Calculated properties

crystal & space group & case & method & remark & result \\
\hline
a 6-atom Nb cluster on α-cristobalite SiO2(101) with 4.9 single silanols per nm² & - & lowest form found, unreacted with the surface & PBEsol & the same calculation in r2SCAN+rVV10 missed its lab check; may include a change of the surface itself; rests on an intact structure that is metastable against reacting with the surface & energy cost of splitting off one atom as an isolated adatom 5.06 eV \\
amorphous In-Ga-O with In:Ga = 3:1 & - & In atom (neighbours O at 2.04, 2.07, 2.09, 2.26 and 2.29 Å; nearest metal Ga at 3.09 Å; 2.31 Å from the defect) at an O vacancy (charge +2; the missing O was bonded to 2 In and 2 Ga; nearest metals Ga at 2.3 Å, In at 2.3 Å, Ga at 2.4 Å, In at 2.6 Å and Ga at 3.4 Å) & HSE06 ΔSCF on r2SCAN geometries & not checked against measurements; a learned potential made the glass; includes a lasting rearrangement of the glass; without the cell's charged background, about 0.2 eV higher per unit of positive charge & ΔEB(In 3d) with respect to the pristine-film In average 0.39 eV \\
uncoated NiAl(110) substrate & - & ordered monolayer of the alkyne C10H18 (R-C≡CH → RCC* + ½ H2, R = octyl), Γ = 4.33 molecules nm⁻², 1/cell & BEEF-vdW on rev-vdW-DF2 geometries & not checked against measurements & ΔE_rxn per molecule (vs uncoated surface + gas, negative if favourable) -1.37 eV; work function of the bare surface 4.93 eV \\
theta-aluminium oxide & C2/m & pair made of a Ga dopant on an Al site and a Mg dopant on an Al site, charge 0, spin 1/2, on the Al site with 4 O at a mean 1.77 Å and the Al site with 6 O at a mean 1.93 Å, about C1 symmetry, nucleus: Al with 6 O at 1.87 to 1.97 Å, 1.97 Å from the atom with the most spin & PBEsol on HSE06 geometries & HSE06, which gave the structure, may spread the hole too far; the isotropic part lacks core polarization & ²⁷Al isotropic hyperfine coupling constant -10.3 MHz; ²⁷Al anisotropic hyperfine constant b (A∥ = a + 2b) 0.48 MHz \\
zinc-blende GaAs & F-43m & O on As's site next to S on As's site, charge +1, spin 1/2, about Cs symmetry, nucleus: S with 4 Ga at 2.44 to 2.50 Å, part of the defect, 2.5 Å from the atom with the most spin & PBEsol on HSE06 geometries & this charge is never the stable one; the isotropic part lacks core polarization & A_iso(³³S) 17.8 MHz; dipolar part T of the ³³S hyperfine tensor (A∥ = A_iso + 2T) 4.43 MHz \\
initially bare rutile SnO2(110), after replacing 4.7 O per nm² by S & - & cell area 1.29 nm² & r2SCAN+rVV10 & sensitive to the slab's thickness & shift of the vacuum level from the unmodified surface, relative to the potential deep in the slab -0.47 eV \\
F/Si(100)-(2×1) (1 ML, one F per dimer atom) & - & N atom (bonded to 2 C and Ta; one of 4 alike) of intact adsorbed Ta(NMe2)5, adsorption density 0.85 nm⁻² & PBEsol ΔSCF on r2SCAN+rVV10 geometries & not checked against measurements; at best metastable, as a reacted form is lower & core-level N 1s binding-energy shift relative to N bonded to 2 C and Ta in gaseous Ta(NMe2)5, a mean over 5 such atoms 0.89 eV \\
adlayer of OH on Al/Cu-terminated θ-CuAl2(101) & - & A = 1.41 nm² & rev-vdW-DF2 & not checked against measurements; the surface itself rearranges & average formation energy per adsorbed species at 8.5 per square nanometre, relative to H2O and H2 in the gas phase -1.33 eV \\
bixbyite In2O3 & Ia-3 & Al on In's site next to Ga on In's site, charge +1, spin 1/2, on the In site with 6 O at a mean 2.18 Å and the In site with 6 O at a mean 2.19 Å, about C1 symmetry, nucleus: O with 1 Al at 2.05 Å, 1 Ga at 2.06 Å and 2 In at 2.30 to 2.36 Å, 2.53 Å from the atom with the most spin & DD-PBE0 on HSE06 geometries & - & isotropic hyperfine interaction with the oxygen-17 nucleus -16.1 MHz; A_dip(¹⁷O) (A∥ = A_iso + 2A_dip) -19.5 MHz; nuclear quadrupole coupling constant of ¹⁷O 4.02 MHz; net unpaired spin inside the atomic Voronoi polyhedron 0.115 electrons \\
Pt atom occupying an Ti site in amorphous Ti47N33O20 & - & mean of the per-site values & PBEsol on r2SCAN geometries & not checked against measurements; a learned potential made the glass; other atoms move most in some hops; some hops don't start from their lowest state; only 1 site gave a value; sites were chosen for an easy hop of the host's atom & energy barrier for hopping into an adjacent Ti vacancy 0.40 eV \\
gaseous SiCl3(NEt2) & - & name: trichloro(diethylamino)silane & G0W0@ωB97X-D3(BJ)//ωB97X-D3(BJ) & - & binding energy of occupied level 1, counted from the highest, with levels of like energy grouped 9.2 eV; binding energy of occupied level 2, counted from the highest, with levels of like energy grouped 11.6 eV; binding energy of occupied level 3, counted from the highest, with levels of like energy grouped 11.9 eV; binding energy of occupied level 4, counted from the highest, with levels of like energy grouped 12.1 eV; binding energy of occupied level 5, counted from the highest, with levels of like energy grouped 12.7 eV; binding energy of occupied level 6, counted from the highest, with levels of like energy grouped 12.8 eV \\
bare Cu(111) surface & - & surface Cu atom (bonded to 9 Cu, and to O of the adsorbate; 0.1 Å above the adsorbate-free surface's top heavy atom) beside intact adsorbed Co(CO)3(NO), adsorption density 1.14 nm⁻² & RPBE ΔSCF on r2SCAN+rVV10 geometries & its lab check passed, but had no case like this & binding energy of the Cu 2p3/2 photoemission line (zero at the Fermi level, calibrated using one measured line) 932.53 eV; Cu 2p3/2 binding energy shift relative to the substrate peak -0.28 eV \\
2H-aluminium nitride & - & pair made of a Mg dopant on an Al site and a Zn dopant on an Al site, charge +1, spin 3/2, about C1 symmetry, nucleus: Zn with 4 N at 1.92 to 2.07 Å, part of the defect, 4.92 Å from the atom with the most spin & HSE06 & the ground state is unsure; the isotropic part lacks core polarization & ⁶⁷Zn principal hyperfine coupling constant (smallest in magnitude) -41.3 MHz; intermediate-magnitude principal value of the ⁶⁷Zn hyperfine tensor -43.9 MHz; largest-magnitude principal value of the ⁶⁷Zn hyperfine tensor -49.2 MHz \\
amorphous InGaZnO4 with a surface OH density of 6.9 nm⁻² & - & band of the bend of OH bonded to Ga and Hf (the lower in wavenumber of 2 such; one mode per cell) at the reacting site after the step O-H* + HfCl4 → O-HfCl3* + HCl, simulation cell of 1.2 nm² & rev-vdW-DF2 & not checked against measurements; one small patch, and a learned potential made the glass; the product may have lower forms & IR intensity per cell with the field normal to the surface 4.5 km/mol \\
a-ZnSnO3 & - & reaction Sn-O + H2O → Sn-OH + H-O of one molecule with one Sn-O bond, attack at the Sn of one SnO6 unit, on a typical 2.03 Å bond whose leaving O is linked to 1 Zn and 2 Sn at 106° and 128° to it & r2SCAN on r2SCAN+rVV10 geometries & the same calculation in r2SCAN+rVV10 missed its lab check on reaction energies; a learned potential made the glass; other bonds change too; the search is unsure in glasses with a metal; the molecule falls apart with no barrier; the attacked bond doesn't fully break & energy of reaction from the separated gas molecule and glass, negative when energetically favored 0.89 eV \\
single gallium atom on the (0001) face of ruthenium & - & - & r2SCAN+rVV10 & this method missed its lab check on barriers; the program warned about an electronic state & Ed (hopping, easiest direction) 0.169 eV \\
reaction Rh(acac)(cod)* + O* → Rh(CH3C(O)CHC(CH2)O)(cod)* + OH* on Rh(211) precovered with 7.9 O per nm² & - & 1.78 nm² cell, acac: acetylacetonate, cod: 1,5-cyclooctadiene & rev-vdW-DF2 & the barrier may be too high, as the path starts above the reactants' lowest state; the layer rearranges into a higher form than its reference, and a lower one may exist & length of the breaking C-H bond in the transition state 1.48 Å; forming H-O bond distance at the TS 1.16 Å; ν‡ (magnitude of the imaginary frequency, fixed slab) 896 cm^-1; transition-state net Bader charge of the adsorbate -0.30 e; ΔE_ZPE‡ for the forward reaction -0.17 eV \\
HfO2 in the antipolar Pbca structure, dual-substituted on the cation sublattice with 6.25% La and 6.25% Ta & - & on a (001) polar-phase template at 0% epitaxial strain, in its own energetically favored orientation, one Hf28La2Ta2O64 quasirandom configuration & HSE06 on r2SCAN+rVV10 geometries & not checked against measurements & computed bandgap (counting any defect levels) 5.24 eV \\
the aqueous cleavage of the Ge-Ge bond of Ge(GeH3)(OH)2-GeH3 (a cluster model of germanium) by water & - & 2 further explicit waters, in pure water, an alternative to the lowest path found, direct path with no adduct & r2SCAN-D4/SMD//B3LYP-D4 & this method missed its lab check; ωB97M-V's barriers for Ge and SiGe are far above those from measured etch rates & Gibbs free energy barrier at 25 °C (largest rise from the reactants or any preceding minimum) 137.0 kJ/mol \\
HfF4(100) with one added HfF4 unit & - & reaction Hf(CO)* + 4 F* → HfF4(CO)(g) at the added Hf atom (originally bonded to 6 F), 1.52 nm² cell & rev-vdW-DF2//r2SCAN+rVV10 & not checked against measurements & E_des(etch product) 1.56 eV \\
4H-SiC & P63mc & Pd on Si's site, 4H polytype, hexagonal (h) Si site, charge +2, no free-carrier scattering, 1e20 defects/cm³, averaged over directions & PBEsol (partly with r2SCAN force constants) + T-matrix and Boltzmann transport & the same calculation in r2SCAN missed its lab check on dopants that give free carriers; the defect's scattering is probably a little low; from a small supercell, whose images affect the defect strongly & lattice thermal conductivity κL at 200 K 229 W/(m·K); lattice thermal conductivity κL at 400 K 117 W/(m·K); lattice thermal conductivity κL at 600 K 82.2 W/(m·K) \\
gaseous InCl2I & - & name: dichloroiodoindium & binary-encounter-Bethe (BEB) theory on Hartree-Fock orbitals with an ωB97M-V threshold & this method missed its lab check & σ_max (total electron-impact ionization) 14.3 Å² \\
isolated CH4 molecule on free-standing 1L h-BN with an 16-atom pyrene-type pore whose 10 rim atoms are each bonded to one H & - & after relaxation the defect differs on its two sides, one called upper & r2SCAN+rVV10 & r2SCAN+rVV10 missed its lab check on the few such cases measured; the top lies outside the opening, and another way may avoid it; only a gas that has settled in a well meets a barrier & ΔE (free gas → permeation TS) -0.098 eV \\
borosilicate glass with an atomic ratio B:Si = 4:15 (modeled as Si30B8O72) & - & reaction B-O + H2 → B-H + H-O of one molecule with one B-O bond, attack at the B of one BO3 unit, 1.38 Å bond picked for low final-state energy, leaving O shared by 2 B with a bridging angle of 130° & transition-state theory on r2SCAN+rVV10 & not checked against measurements; the glass is a bond-switching model; no tunnelling or back reaction & decadic logarithm of the kinetic prefactor in s⁻¹ with the zero-point vibrational term at 900 °C 8.5 \\
clean iridium (111) surface & - & ordered monolayer of the carboxylic acid C12H24O2 (R-COOH → RCOO* + ½ H2, R = undecyl), Γ = 3.93 molecules nm⁻², 1/cell & r2SCAN+rVV10 on rev-vdW-DF2 geometries & this kind of calculation missed its lab check; such changes were mostly too negative & change in work function after coating (Δφ) -1.89 eV \\
Si–C bond cleavage in the low-k organosilicate cluster model Si(OH)F2–CH3 by two HF molecules in aqueous solution & - & associative route in 1 M pre-associated etchant with 3 extra explicit solvent waters & LC-ωPBE-D3(BJ)/SMD//B3LYP-D4 & this method missed its lab check; the change with temperature is unreliable; B3LYP-D4 and ωB97M-V disagree, so the saddle may be misplaced & log10 of the per-bond transition state theory rate in s⁻¹ at 80 °C with 1 M preformed etchant complex -10.8 \\
bare C54-phase TiSi2(001) & - & Ti atom (bonded to 4 I, and to 2 Si and 2 Ti of the surface) of intact adsorbed TiI4, adsorption density 0.64 nm⁻² & PBEsol ΔSCF on r2SCAN+rVV10 geometries & its lab check passed, but had no case like this; the thin slab distorts; the surface is metastable, as it has a lower form; partly dissociated, with a bond stretched by over 18%; less sure for a transition metal in a compound & Ti 2p3/2 binding energy shift relative to the substrate peak 0.91 eV \\
Ti(OiPr)4 adsorbed on W(110), with half a layer of O in threefold hollows (2×1) & - & coverage 0.59 × 10¹⁴ cm⁻², molecular state & r2SCAN+rVV10 & not checked against measurements & adsorption energy, negative when adsorption is favourable -2.49 eV \\
diamond-cubic Ge & Fd-3m & C on Ge's site next to interstitial F, at the measured lattice, charge +1, Cs symmetry, local vibrational mode: the highest of 4 & RPBE & - & harmonic mode frequency ω (64-site supercell, Brillouin zone sampled at one point) 571 cm^-1 \\
GeTe (germanium(II) telluride) & R3m & polar rhombohedral structure, in uniaxial strain normal to (11-20), lateral lattice held & r2SCAN & - & elastic strain energy per atom under a tensile strain of 1.2% 1.2 meV atom⁻¹; elastic strain energy per atom under a tensile strain of 3% 7.0 meV atom⁻¹ \\
clean (010)-oriented NiSi surface (Pnma convention, b shorter than a and c) & - & surface Si atom (bonded to 4 Ni and Si, and to Zr of the adsorbate; 0.2 Å above the adsorbate-free surface's top heavy atom) beside intact adsorbed ZrCp(NMe2)3, adsorption density 0.44 nm⁻² & r2SCAN ΔSCF on r2SCAN+rVV10 geometries & its lab check passed, but had no case like this; the thin slab distorts; the surface is metastable, as it has a lower form; partly dissociated, with a bond stretched by over 18% & binding energy of the Si 2p3/2 photoemission line (zero at the Fermi level, calibrated using one measured line) 98.76 eV; Si 2p3/2 binding energy shift relative to the substrate peak -0.81 eV; initial-state contribution to the substrate-referenced silicon 2p3/2 binding-energy shift -0.69 eV; final-state contribution to the Si 2p3/2 core-level shift relative to the substrate peak -0.12 eV \\
the transition state of the gas-phase abstraction Ga(C2H5)3 + CF3 → Ga(C2H4)(C2H5)2 + CHF3 & - & doublet path & ωB97X-D3(BJ) & - & r_C–H (breaking bond) 1.28 Å; Mayer bond order of the breaking C–H bond 0.64; C···H separation in the nascent bond 1.45 Å; Mayer bond order of the forming C-H bond 0.41 \\